P2/c gadolinium tantalate (010)/P-6m2 indium monoselenide (0001) interface | r²SCAN+rVV10 | work of separation 0.320 J/m² | shortest distance across 3.01 Å | interface dipole 0.311 eV
Fm-3m thorium mononitride (100)/Pnma germanium selenide (001) interface | r²SCAN+rVV10 (remark: this method failed a lab check: work of separation) | work of separation 1.78 J/m²
2L-LaGeI | r²SCAN+rVV10 | work of separation 0.219 J/m² | shear stiffness 9.22 GPa/nm | gap between the layers' outermost nuclei 3.37 Å
Fm-3m MgO(100) on P-3m1 Ge2Sb2Te5(0001) | r²SCAN+rVV10 | work of separation 0.324 J/m² | shortest distance across 3.39 Å | interface dipole -0.0629 eV
I41/amd Sn(100) on Pnnm CrB4(100) | r²SCAN+rVV10 | work of separation 3.24 J/m² | shortest distance across 2.41 Å | contact potential 0.288 eV
P-4m2 AlInP2 (100) [zincblende (110)]/Pm-3m cesium chloride (110) interface | r²SCAN+rVV10 | work of separation 0.420 J/m² | shortest distance across 3.03 Å | interface dipole 2.16 eV
Fm-3m Co2MnSi (111)/P63/mmc ruthenium (0001) interface | r²SCAN+rVV10 | work of separation 4.65 J/m² | shortest distance across 2.21 Å | contact potential 0.223 eV
R-3m boron subphosphide (01-12)/Pmc21 AlInN2 (100) [wurtzite (11-20)] interface | r²SCAN+rVV10 | work of separation 3.57 J/m² | shortest distance across 1.52 Å | interface dipole 0.706 eV
P42/mnm molybdenum dioxide (101)/Fm-3m lithium sulfide (110) interface, fit 2 | r²SCAN+rVV10 (remark: this method failed a lab check: work of separation) | work of separation 0.941 J/m²
R-3m KYS2(10-14) on Fm-3m NaCl(100) | r²SCAN+rVV10 | work of separation 0.241 J/m² | shortest distance across 2.97 Å | interface dipole 0.0895 eV
I4/mcm diiron boride (001)/Pm-3m HfRu (100) interface | r²SCAN+rVV10 | work of separation 4.80 J/m² | shortest distance across 2.14 Å | contact potential 1.32 eV
Fm-3m silver (110)/Pnma lanthanum rhodate (100) interface, fit 2 | r²SCAN+rVV10 (remark: this method failed a lab check: work of separation) | work of separation 1.39 J/m²
I4/mmm Rb2HgO2 (001)/P63/mmc lithium phosphide (10-11) interface, fit 3 | r²SCAN+rVV10 | work of separation 0.718 J/m² | shortest distance across 1.78 Å | interface dipole -2.24 eV
Cmcm Pd3S(001) on P63/mmc Ti2AlN(0001), fit 3 | r²SCAN+rVV10 | work of separation 4.45 J/m² | shortest distance across 2.42 Å | contact potential 0.0944 eV
Fm-3m Co2FeSi (100)/Pm-3m CuAu3 (100) interface, fit 2 | r²SCAN+rVV10 | work of separation 4.24 J/m² | shortest distance across 2.60 Å | contact potential -0.715 eV
I-42d silver gallium sulfide (101)/F-43m beryllium telluride (110) interface | r²SCAN+rVV10 | work of separation 0.444 J/m² | shortest distance across 2.03 Å | interface dipole 0.246 eV
Fm-3m triiron silicide (111)/I4/mmm protactinium (101) interface | r²SCAN+rVV10 | work of separation 4.21 J/m² | shortest distance across 2.21 Å | contact potential 0.279 eV
P-4m2 Ga2AsP (100) [zincblende (110)]/C2/c zirconium molybdate (001) interface | r²SCAN+rVV10 | work of separation 0.642 J/m² | shortest distance across 2.01 Å | interface dipole 0.0955 eV
F-43m GaP(100) on Fdd2 TiP2S6(100) | r²SCAN+rVV10 | work of separation 0.678 J/m² | shortest distance across 2.14 Å | interface dipole 0.0459 eV
C2/m SrBi2O4(100) on I-42d ZnGeP2(110) | r²SCAN+rVV10 | work of separation 0.442 J/m² | shortest distance across 1.82 Å | interface dipole -1.60 eV
I-43d Cu15Si4 (100)/Fm-3m titanium nitride (100) interface | r²SCAN+rVV10 | work of separation 1.69 J/m² | shortest distance across 1.94 Å | contact potential 1.88 eV
P42/mnm MgF2(101) on P63/mmc MoS2(0001) | r²SCAN+rVV10 | work of separation 0.284 J/m² | shortest distance across 3.00 Å | interface dipole 0.190 eV
Pm-3m MgPd (100)/P4mm barium titanate (100) interface | r²SCAN+rVV10 (remark: this method failed a lab check: work of separation) | work of separation 1.55 J/m²
I-42d zinc tin phosphide (110)/Fm-3m potassium chloride (110) interface | r²SCAN+rVV10 | work of separation 0.334 J/m² | shortest distance across 2.54 Å | interface dipole 1.31 eV
R-3m GST124 (0001)/P63/mmc sodium arsenide (0001) interface | r²SCAN+rVV10 | work of separation 0.467 J/m² | shortest distance across 3.17 Å | interface dipole 1.78 eV
Fm-3m neodymium monotelluride (100)/P63/mmc tungsten diselenide (0001) interface | r²SCAN+rVV10 (remark: this method failed a lab check: work of separation) | work of separation 0.402 J/m²
P4/mbm Ta3B2 (100)/Fm-3m titanium nitride (100) interface, fit 2 | r²SCAN+rVV10 | work of separation 2.88 J/m² | shortest distance across 2.08 Å | contact potential 1.38 eV
P-3m1 magnesium iodide (0001)/Pnma PbBi2S4 (100) interface | r²SCAN+rVV10 | work of separation 0.240 J/m² | shortest distance across 3.64 Å | interface dipole -0.220 eV
P21/m hafnium tritelluride (001)/Fm-3m copper (100) interface | r²SCAN+rVV10 | work of separation 1.28 J/m² | shortest distance across 2.56 Å | contact potential 0.331 eV
P3121 BeF2(10-10) on I4/mmm Ba4As2O(101) | r²SCAN+rVV10 | work of separation 1.19 J/m² | shortest distance across 1.51 Å | interface dipole 1.89 eV
Cmcm titanium disilicide (010)/P-4m2 AlGaAs2 (001) [zincblende (100)] interface | r²SCAN+rVV10 (remark: this method failed a lab check: work of separation) | work of separation 1.85 J/m²
F-43m zinc sulfide (110)/I41/amd titanium dioxide (101) interface | r²SCAN+rVV10 | work of separation 1.00 J/m² | shortest distance across 1.99 Å | interface dipole 0.307 eV